DFT results

With ωB97M-V//ωB97X-D3(BJ), we obtain for gaseous Ir(PF3)2⁺ (cation of: bis(trifluorophosphine)iridium) a ground-state multiplicity of 1.